Calculated properties

1. the aqueous conversion of [Sc(NH3)(H2O)7]³⁺ (square antiprismatic, singlet) to [Sc(NH3)(H2O)5]³⁺ (octahedral, singlet), balanced by liquid water: r²SCAN-D4/SMD//B3LYP-D4 with no outer waters (remark: not checked against measurements) change in standard Gibbs free energy at 25 °C -0.2 kJ mol⁻¹
2. hydrogen-terminated 4H-SiC (0001) with bilayer-height steps, reaction SiH3(g) + H* → SiH4(g) (abstraction by a radical) at a surface C atom at a step's edge, surface supercell of 2.62 nm²: r²SCAN+rVV10 change in activation energy on including ZPE, with the adsorbed state as the initial state -0.12 eV, ZPE(TS) − ZPE(separated reactants) -0.09 eV, ZPE(adsorbed state before reaction) − ZPE(separated reactants) 0.02 eV, zero-point energy correction to the reaction energy from the separated reactants to the separated products -0.03 eV
3. β-Si$_{3}$N$_{4}$(0001) (6.0 NH$_{2}$/nm², 6.0 NH/nm²), O atom (in a molecule with no bond to the surface; bonded to H and C; donating an H bond to N) of intact adsorbed acetic acid, θ = 0.67 nm⁻²: HSE06 ΔSCF on r²SCAN+rVV10 geometries (remark: its lab check passed, but had no case like this) O 1s XPS peak position on a binding-energy scale zeroed at the adsorbate-free surface's vacuum level and calibrated with one measured line 536.75 eV
4. gas-phase negative ion formation via e⁻ + InHCl → InH⁻ + Cl: B2GP-PLYP-D3(BJ)//ωB97X-D3(BJ) (remark: not checked against measurements) thermodynamic threshold (T = 0 K) 2.41 eV
5. gas-phase dissociation InMe2Ph → InMePh + CH3: ωB97M-V//ωB97X-D3(BJ) (remark: not checked against measurements) bond cleavage energy at 0 K 2.79 eV
6. Hf_Nb in the outermost atomic layer of Nb(110): rev-vdW-DF2 height of the hafnium atom over the uppermost atoms of the pristine surface 0.16 angstrom, off-centre displacement of the hafnium atom 0.16 angstrom, r(Hf–nearest Nb) 2.92 angstrom, Bader charge on Hf 0.45 e, maximum displacement of the host atoms 0.09 angstrom
7. activated complex in the gas-phase reaction between Si(OCH$_{3}$)$_{3}$(CH$_{2}$CH$_{2}$CH$_{3}$) and HOSiH$_{2}$OSiH$_{2}$OH yielding Si(OCH$_{3}$)$_{2}$(CH$_{2}$CH$_{2}$CH$_{3}$)(OSiH$_{2}$OSiH$_{2}$OH) and CH$_{3}$OH, singlet path; path: proton relay through the neighboring OH; second reactant: a molecular model of a pair of neighbouring silanols; surface modeled: silica: ωB97X-D3(BJ) imaginary frequency magnitude 1018 cm⁻¹, Hirshfeld partial charge summed over the first reactant's atoms 0.12 e
8. nickel silicide NiSi$_{2}$, open ledge with line direction [11-2] on the (111)-oriented surface, fluorite phase, monolayer step from vicinal (021), unreconstructed 3.8 Å terraces topped by an intact Si-Ni-Si triple layer, PBEsol-preferred edge termination at the middle of the chemical potential range, its most undercoordinated atom Si with 6 neighbors, 1 extra Si per repeat unit beyond bulk and terraces: RPBE on rescaled PBEsol geometries (remark: the same calculation in r2SCAN+rVV10 missed its lab check) step formation energy per period at chemical potentials midway between the elemental limits 1008 meV, ledge energy per unit length at the centre of the chemical potential window set by the pure elements 150.4 meV/Å, step formation energy per period in the Ni-rich limit (μ_Ni of pure Ni) 1243 meV, step formation energy per period in the Si-rich limit (μ_Si of pure Si) 774 meV
9. FeB-type TiSi (Pnma), r2SCAN structure, axes b < c < a: r2SCAN ρ₀λ product along a (constant mean free path approximation) 32.2 ×10⁻¹⁶ Ω m², b-axis ρ₀λ figure of merit in the constant-mean-free-path approximation 29.6 ×10⁻¹⁶ Ω m², ρλ along the c axis at constant λ 31.9 ×10⁻¹⁶ Ω m², product of bulk resistivity and electron mean free path ρ$_{0λ}$ (constant λ, conductivity averaged over directions) 31.2 ×10⁻¹⁶ Ω m²
10. the reaction TaCp(CO)4(g) + 9/2 [Al(CH3)2Cl]2(g) + 5 H2(g) → Al3Ta(s) + 6 Al(CH3)3(g) + CpH(g) + 4 CO(g) + 9 HCl(g): optB88-vdW//rev-vdW-DF2 (remark: this method missed its lab check, putting depositions too far uphill) ZPE-uncorrected reaction energy (electronic energies only) 20.28 eV, reaction free energy at 200 °C with each gas at 1 bar 12.57 eV, reaction free energy at 300 °C with each gas at 1 bar 11.07 eV, reaction free energy at 400 °C with each gas at 1 bar 9.60 eV
11. H/Si(001)-(2×1) (fully covered apart from the reacting sites), band of the antisymmetric Si-H stretch of SiH3 bonded to Si (4 modes per cell) at the reacting site after the step Si2H6(g) → SiH3* + SiH3* (at the two atoms of one dimer (bare Si and bare Si)), simulation cell of 2.4 nm²: PBEsol (remark: not checked against measurements; the product may have lower forms; rough, from few k-points) IR intensity per cell summed over both in-plane directions 330 km/mol
12. SiCH₃ adsorbate on Si-terminated RhSi(011) with the MnP structure (lattice axes b < a < c): rev-vdW-DF2 q$_{Bader}$(ads) 0.52 e, ΔΦ upon adsorption (1 adsorbate per 1.58 nm²) -0.32 eV, wavenumber of the stiffest harmonic adsorbate mode 3036 cm⁻¹
13. a-GaZnO (Ga:Zn = 1:5), O atom (bonded to 5 Zn at 2.02 to 2.30 Å), pristine, quenched model 1: HSE06 on r²SCAN geometries (remark: such values missed their lab check; a learned potential made the glass) C_Q (e²qQ/h) of ¹⁷O -1.76 MHz
14. amorphous mixed oxide of indium, gallium and zinc in the atomic proportions 1:1:4, Zn atom (bonded to 4 O; 3.50 Å from the defect) at interstitial H (charge -1; as H on metal; nearest metals Zn at 1.7 Å, Zn at 1.7 Å, In at 2.8 Å, Ga at 3.0 Å and Zn at 3.4 Å): HSE06 on r²SCAN geometries (remark: such values missed their lab check; a learned potential made the glass; usually not the lowest form at this charge; the sign means little, as η is near 1) electric quadrupole interaction constant C_Q(⁶⁷Zn) 22.1 MHz
15. one Ar atom on free-standing monolayer 1H-WS2 with two S vacancies, one in each face and as close as they can be, translocation transition state: r²SCAN+rVV10 (remark: bonds of the sheet break open; new bonds form within the sheet; an electronic state is unsure) absolute height relative to the sheet midplane 0.00 angstrom, distance to the defect center projected onto the sheet plane 0.79 angstrom, Bader charge on Ar -0.12 e, minimum Ar(guest)–W(sheet) distance 2.47 angstrom, in-plane dilation Δr of the opening, as the mean displacement of the closest atoms away from the guest 0.77 angstrom, greatest distance by which a membrane atom is displaced 1.62 angstrom
16. elementary step CHCHCHCHCHO* + O* → CHCHCCHCHO* + OH* on Ru(0001): optB88-vdW//rev-vdW-DF2 (remark: not checked against measurements) ΔE$_{r}$ (each adsorbed species calculated separately) 0.47 eV
17. lithium-doped ZrO$_{2}$, antipolar orthorhombic phase (Pbca), 6.25% of cation sites doped, 4.69% of oxygen sites vacant as compensation, cell and ions relaxed to zero stress, single Zr$_{30}$Li$_{2}$O$_{61}$ SQS cell: LDA (remark: not checked against measurements) energy relative to the monoclinic phase 29.8 meV per formula unit
18. the reaction N2* → 2 N* on Al-terminated θ-CuAl2(001): harmonic transition-state theory on r²SCAN+rVV10//rev-vdW-DF2 (remark: the same calculation in rev-vdW-DF2 missed its lab check on barriers) 300 °C reverse rate constant per site at unit coverages, log10(k/s⁻¹) -17.2, log10 of the reactive sticking coefficient at 300 °C -6.0
19. the reaction NH3* → NH2* + H* on Mo(110) precovered with 2.7 N(CH3)2 per nm², 1.12 nm² cell: harmonic transition-state theory on optB88-vdW//rev-vdW-DF2 (remark: the same calculation in rev-vdW-DF2 missed its lab check on clean surfaces' barriers; any barrier to entering the layer is left out) log10 of the reactive uptake coefficient at 300 °C, excluding site blocking by the layer -0.3
20. hydrogen-terminated silicon (100) (2×1, one hydrogen per dimer atom) compared to amorphous SiO$_{2}$ with 4.1 OH groups per square nanometer, initial uptake of tricarbonyl(trimethylenemethane)ruthenium after the inhibitor acetic acid (100 Pa; a layer with a one-molecule gap in each cell wherever it stays), P$_{prec}$ = 10 Pa: transition-state theory on ωB97M-V//r²SCAN+rVV10 (no better than guessing on published processes) (remark: r2SCAN+rVV10 missed its lab check on sticking probabilities; first steps on ideal surfaces, not a film's selectivity; one patch of a glass that a learned potential made; the reference surface relaxed to a lower form; the slab has a lower form; this approach missed its lab check on selectivity; uptake on H-terminated Si is rough) log10(uptake rate on H-terminated Si / uptake rate on SiO$_{2}$) at 150 °C -3.4
21. Cu$_{2}$O(100) with bridging OH at an areal density of 5.6/nm², standing in for copper's native oxide, reaction O-H* + WF6 → O-WF5* + HF, supercell area of 1.43 nm²: optB88-vdW//r²SCAN+rVV10 (remark: r2SCAN+rVV10 missed its lab check on barriers) activation barrier from the adsorbed state 0.63 eV, transition-state energy relative to the separated reactants 0.00 eV
22. Si$_{2}$N$_{2}$O (Cmc2$_{1}$), substitutional zinc on the silicon site, charge -1, spin 1/2, about C1 symmetry, nucleus: O with 2 Si at 1.62 to 1.63 Å, 2.71 Å from the atom with the most spin: r²SCAN on HSE06 geometries oxygen-17 quadrupole coupling constant (QCC) -5.14 MHz, atomic spin population (Voronoi partitioning) 0.024 electrons
23. intermediate in the gas-phase exchange of ligands between TaF$_{5}$ and AlH(CH$_{3}$)$_{2}$ to give TaHF$_{4}$ and Al(CH$_{3}$)$_{2}$F, singlet, with both the reactant and the product bonds: ωB97X-D3(BJ) length of the Ta–F bond that is cleaved in the reaction 2.07 angstrom, MBO of the Ta–F bond that breaks in the reaction 0.49, length of the Al–H bond that is cleaved in the reaction 1.76 angstrom, MBO of the Al–H bond that breaks in the reaction 0.36, separation of the tantalum and hydrogen atoms between which the reaction forms a bond 1.92 angstrom, Ta–H Mayer BO (bond made in the reaction) 0.58
24. the reaction SiBr2Cl* → SiBr2* + Cl* on Si-terminated ZrSi2(021) (axes c < a < b): optB88-vdW//rev-vdW-DF2 (remark: not checked against measurements) ΔE$_{r}$ (each adsorbed species calculated separately) -0.63 eV
25. clean Si$_{0.5}$Ge$_{0.5}$(100)-p(2×2) with buckled dimers, C atom (bonded to 2 C and O) of intact adsorbed hexafluoroacetylacetone (enol), θ = 0.82 nm⁻²: r²SCAN ΔSCF on r²SCAN+rVV10 geometries (remark: its lab check passed, but had no case like this; one random arrangement of the alloy; less sure, as electrons probably drifted into a level that the hole pulls down) C 1s XPS peak position on a binding-energy scale zeroed at the adsorbate-free surface's vacuum level and calibrated with one measured line 291.50 eV
26. niobium phosphide NbP (I4$_{1}$md): PBEsol + non-self-consistent spin-orbit coupling on rescaled r²SCAN geometries (remark: not checked against measurements) ballistic conductance per cross-sectional area of the bulk crystal for [110] transport at 300 K 0.0645 ×10¹⁵ S/m²
27. FeSi-type PtGa, crystal structure from r2SCAN: r²SCAN+SOC ρ₀λ figure of merit in the constant-mean-free-path approximation 29.4 ×10⁻¹⁶ Ω m²
28. reaction of HBr with In(OH)$_{2}$(H$_{2}$O)–NH$_{2}$ (model compound for InN) that cleaves the In–N linkage in aqueous solution, pathway with the new ligand coordinating to the metal first, 3 additional explicit waters, preformed etchant complex at 1 mol/L: PBE0-D3(BJ)/SMD//B3LYP-D4 (remark: this method missed its lab check; includes the metal's uptake of water; the metal may hold too few waters) Gibbs free energy of association of the separated reactants into the reactant complex at 25 °C -47.9 kJ mol⁻¹, activation free energy from the separated reactants to the first transition state (In–Br bond formation) at 25 °C -39.0 kJ mol⁻¹, ΔG(INT) relative to isolated reactants (bond unbroken, new metal-bound group other than H₂O, T = 25 °C) -68.2 kJ mol⁻¹, G(TS2) − G(separated reactants) for the In–N bond-breaking step at 25 °C -23.2 kJ mol⁻¹, Gibbs free energy of the product complex relative to the separated reactants at 25 °C -57.7 kJ mol⁻¹
29. SiCl$_{2}$F$_{2}$_ads → SiClF$_{2}$_ads + Cl_ads on silicon-terminated CoSi$_{2}$(111): RPBE//rev-vdW-DF2 (remark: the reactant is unbound in this method, so this means little) activation energy (E$_{a}$) relative to the adsorbed reactant state 1.31 eV
30. substrate-free ZrO$_{2}$ film 6 cation layers thick, cut parallel to the (100) plane of the antipolar Pbca crystal, hkl for a 10.1 × 5.3 × 5.1 Å cell, ε$_{biax}$ = -1.5%, bare: r²SCAN+rVV10 (remark: not checked against measurements) average Bader charge on the cations of cation plane 1, counting inwards from the surface (mean of the two sides) 2.59 e, average Bader charge on the cations of cation plane 2, counting inwards from the surface (mean of the two sides) 2.67 e, average Bader charge on the cations of cation plane 3, counting inwards from the surface (mean of the two sides) 2.68 e
31. isolated neutral Se–Cd diatomic system, ΔE = E$_{pair}$ − ΣE_atom, lowest electronic state identified: scalar-relativistic CCSD(T) (remark: not checked against measurements) interaction potential at an internuclear distance of 1.4 Å 29.12 eV, interaction potential at an internuclear distance of 1.5 Å 18.49 eV, interaction potential at an internuclear distance of 1.6 Å 11.48 eV, interaction potential at an internuclear distance of 1.8 Å 3.776 eV, interaction potential at an internuclear distance of 2 Å 0.558 eV, interaction potential at an internuclear distance of 2.2 Å -0.566 eV
32. Cl-covered Si(001)-2×1, with one P atom just under the site, reaction GeH4(g) + Cl* → H* + GeH3Cl(g) (exchange with a surface group; the two bonds swap partners) at a surface Si atom, surface supercell of 2.36 nm²: transition-state theory on RPBE//r²SCAN+rVV10 (remark: not checked against measurements; a lower path may exist) lg(r/s⁻¹) per free surface site, gas → TS, 1 Torr, 400 °C -11.5, lg(r/s⁻¹) per free surface site, gas → TS, 1 Torr, 600 °C -8.0, lg(r/s⁻¹) per free surface site, gas → TS, 1 Torr, 800 °C -5.7, lg(r/s⁻¹) per free surface site, gas → TS, 1 Torr, 1000 °C -4.1